Q: What does PBE0-D3(BJ)//ωB97X-D3(BJ) give for the gas-phase ion-pair formation e⁻ + RuCpMe(CO)2 → RuCpMe(CO)⁻ + CO⁺ + e⁻ (remark: not checked against measurements)?
A: The thermochemical threshold Eth(0 K) is 14.91 eV.

Q: What does r2SCAN-D4//ωB97X-D3(BJ) give for O⁻ production by DEA to gas-phase TeO(OH)₂ with Te(OH)₂ as the neutral fragment (remark: not checked against measurements)?
A: The thermochemical threshold Eth(0 K) is 2.84 eV.

Q: What does r2SCAN-D4//ωB97X-D3(BJ) give for Cl⁻ formation from gaseous SiCl₂BrI by electron-induced ion-pair dissociation, leaving SiClBrI⁺ (remark: not checked against measurements)?
A: The thermochemical threshold Eth(0 K) is 8.40 eV.

Q: What does PBE0-D3(BJ)//ωB97X-D3(BJ) give for NbOCl⁺ formation from gas-phase NbO₂Cl (e⁻ + NbO₂Cl → NbOCl⁺ + O + 2e⁻) (remark: not checked against measurements)?
A: The thermochemical threshold Eth(0 K) is 14.44 eV.

Task: estimate the PBE0-D3(BJ)//ωB97X-D3(BJ) result for the gas-phase dissociative ionization e⁻ + Ru(EtCp)Et(CO) → Ru(EtCp)Et⁺ + CO + 2 e⁻ (remark: not checked against measurements).
Answer: thermochemical threshold Eth(0 K) 8.67 eV

Task: estimate the ωB97M-V//ωB97X-D3(BJ) result for the process e⁻ + V(NH₂)₄ → V(NH₂)₃ + NH₂⁻ (dissociative attachment, gas phase) (remark: not checked against measurements).
Answer: thermochemical threshold Eth(0 K) 2.49 eV

Task: estimate the PBE0-D3(BJ)//ωB97X-D3(BJ) result for the gas-phase ion-pair formation e⁻ + SiCl3(OH) → SiCl2(OH)⁺ + Cl⁻ + e⁻ (remark: not checked against measurements).
Answer: thermochemical threshold Eth(0 K) 8.76 eV

Q: What does B2GP-PLYP-D3(BJ)//ωB97X-D3(BJ) give for the process e⁻ + Sb(SiH₃)₂ → Sb(SiH₃) + SiH₃⁻ (dissociative attachment, gas phase) (remark: not checked against measurements)?
A: The thermochemical threshold Eth(0 K) is 1.12 eV.

Task: estimate the B2GP-PLYP-D3(BJ)//ωB97X-D3(BJ) result for the gas-phase dissociative ionization e⁻ + Zr(OMe)4 → Zr(OMe)3⁺ + OCH3 + 2 e⁻ (remark: not checked against measurements).
Answer: thermochemical threshold Eth(0 K) 10.73 eV

Task: estimate the r2SCAN-D4//ωB97X-D3(BJ) result for the NH₃⁺ + Au⁻ ion-pair channel in gas-phase electron–Au(NH₃) collisions (remark: not checked against measurements).
Answer: thermochemical threshold Eth(0 K) 8.39 eV

Task: estimate the r2SCAN-D4//ωB97X-D3(BJ) result for I⁻ production by DEA to gas-phase SiFBrI₂ with SiFBrI as the neutral fragment (remark: not checked against measurements).
Answer: thermochemical threshold Eth(0 K) -0.07 eV

Q: What does CCSD(T)//ωB97X-D3(BJ) give for the gas-phase dissociative electron attachment e⁻ + SiCpH3 → SiH3 + Cp⁻ (remark: not checked against measurements)?
A: The thermochemical threshold Eth(0 K) is 1.20 eV.

Q: What does B2GP-PLYP-D3(BJ)//ωB97X-D3(BJ) give for the gas-phase dissociative electron attachment e⁻ + InMeF(dmp) → InF(dmp)⁻ + CH3 (dmp: 3-dimethylaminopropyl) (remark: not checked against measurements)?
A: The thermochemical threshold Eth(0 K) is 1.29 eV.

Task: estimate the r2SCAN-D4//ωB97X-D3(BJ) result for CF₃⁺ formation from gas-phase CF₃Cl (e⁻ + CF₃Cl → CF₃⁺ + Cl + 2e⁻).
Answer: thermochemical threshold Eth(0 K) 12.70 eV

Task: estimate the ωB97M-V//ωB97X-D3(BJ) result for I⁻ formation from gaseous YCl₂I by electron-induced ion-pair dissociation, leaving YCl₂⁺ (remark: not checked against measurements).
Answer: thermochemical threshold Eth(0 K) 7.45 eV

Q: What does ωB97M-V//ωB97X-D3(BJ) give for gas-phase GaH⁺ production via e⁻ + GaH(NH₂) → GaH⁺ + NH₂ + 2e⁻ (remark: not checked against measurements)?
A: The thermochemical threshold Eth(0 K) is 10.56 eV.

Q: What does PBE0-D3(BJ)//ωB97X-D3(BJ) give for the gas-phase ion-pair formation e⁻ + SiH(NsBu2) → Si(NsBu2)⁺ + H⁻ + e⁻ (remark: not checked against measurements)?
A: The thermochemical threshold Eth(0 K) is 8.29 eV.

Q: What does PBE0-D3(BJ)//ωB97X-D3(BJ) give for the gas-phase dissociative ionization e⁻ + SiBr2I → SiBr2 + I⁺ + 2 e⁻ (remark: not checked against measurements)?
A: The thermochemical threshold Eth(0 K) is 12.02 eV.

Q: What does r2SCAN-D4//ωB97X-D3(BJ) give for the gas-phase dissociative ionization e⁻ + Si(NMe2)2(OEt) → Si(NMe2)(OEt) + NMe2⁺ + 2 e⁻ (remark: not checked against measurements; a ground state's spin is unsure; the ion is taken intact, though it has a lower isomer)?
A: The thermochemical threshold Eth(0 K) is 10.51 eV.

Task: estimate the PBE0-D3(BJ)//ωB97X-D3(BJ) result for the gas-phase dissociative electron attachment e⁻ + Rh(allyl)(CO)2 → Rh(CO)2⁻ + allyl (remark: not checked against measurements).
Answer: thermochemical threshold Eth(0 K) 1.16 eV

Q: What does B2GP-PLYP-D3(BJ)//ωB97X-D3(BJ) give for the process e⁻ + SnCl(OH) → SnCl + OH⁻ (dissociative attachment, gas phase) (remark: not checked against measurements)?
A: The thermochemical threshold Eth(0 K) is 2.26 eV.

Task: estimate the ωB97M-V//ωB97X-D3(BJ) result for the gas-phase dissociative ionization e⁻ + ZrCl3(StBu) → ZrCl3⁺ + StBu + 2 e⁻ (remark: not checked against measurements).
Answer: thermochemical threshold Eth(0 K) 11.47 eV

Q: What does B2GP-PLYP-D3(BJ)//ωB97X-D3(BJ) give for the gas-phase dissociative ionization e⁻ + SiMe3(SH) → SiMe2(SH)⁺ + CH3 + 2 e⁻ (remark: not checked against measurements)?
A: The thermochemical threshold Eth(0 K) is 10.01 eV.

Task: estimate the r2SCAN-D4//ωB97X-D3(BJ) result for O⁻ formation from gaseous OsOF by electron-induced ion-pair dissociation, leaving OsF⁺ (remark: not checked against measurements).
Answer: thermochemical threshold Eth(0 K) 13.43 eV

Q: What does r2SCAN-D4//ωB97X-D3(BJ) give for the gas-phase dissociative ionization e⁻ + isoprene → CH3CCH2 + C2H3⁺ + 2 e⁻ (parent molecule: 2-methyl-1,3-butadiene)?
A: The thermochemical threshold Eth(0 K) is 13.20 eV.

Task: estimate the ωB97M-V//ωB97X-D3(BJ) result for the gas-phase dissociative ionization e⁻ + SiCl3(dmp) → SiCl3 + dmp⁺ (rearranged) + 2 e⁻ (dmp: 3-dimethylaminopropyl) (remark: not checked against measurements).
Answer: thermochemical threshold Eth(0 K) 8.97 eV

Q: What does ωB97M-V//ωB97X-D3(BJ) give for the gas-phase dissociative ionization e⁻ + GeMeCl3 → GeCl3 + CH3⁺ + 2 e⁻ (remark: not checked against measurements)?
A: The thermochemical threshold Eth(0 K) is 13.08 eV.

Task: estimate the B2GP-PLYP-D3(BJ)//ωB97X-D3(BJ) result for the gas-phase dissociative electron attachment e⁻ + SeCl(SMe) → SeCl + SMe⁻ (remark: not checked against measurements).
Answer: thermochemical threshold Eth(0 K) 0.68 eV

Task: estimate the r2SCAN-D4//ωB97X-D3(BJ) result for the process e⁻ + Si(SiH₃)₃ → Si(SiH₃)₂ + SiH₃⁻ (dissociative attachment, gas phase) (remark: not checked against measurements).
Answer: thermochemical threshold Eth(0 K) 1.55 eV

Q: What does r2SCAN-D4//ωB97X-D3(BJ) give for the gas-phase dissociative electron attachment e⁻ + Al(tBu)Cl2 → AlCl2 + tBu⁻ (remark: not checked against measurements)?
A: The thermochemical threshold Eth(0 K) is 2.88 eV.

Task: estimate the r2SCAN-D4//ωB97X-D3(BJ) result for the process InCl₂Br(g) + e⁻ → InCl₂(g) + Br⁺(g) + 2e⁻ (remark: not checked against measurements).
Answer: thermochemical threshold Eth(0 K) 14.96 eV

Task: estimate the r2SCAN-D4//ωB97X-D3(BJ) result for the dipolar dissociation (DD) channel e⁻ + Mo(NH₂)₂ → [NH₂]⁻ + [Mo(NH₂)]⁺ + e⁻ (gas phase) (remark: not checked against measurements).
Answer: thermochemical threshold Eth(0 K) 9.73 eV